Calculations on a vacancy of O next to a vacancy of Zr in monoclinic ZrO2 (P21/c) (charge -1, spin 1/2, on the O site with 3 Zr at a mean 2.09 Å, about C1 symmetry, nucleus: Zr with 7 O at 2.06 to 2.26 Å, 2.22 Å from the atom with the most spin) with r2SCAN on HSE06 geometries (remark: this charge is never the stable one) yield a quadrupole coupling eQVzz/h of ⁹¹Zr of -26.3 MHz and a net spin on the atom (in its Voronoi cell) of -0.014 electrons.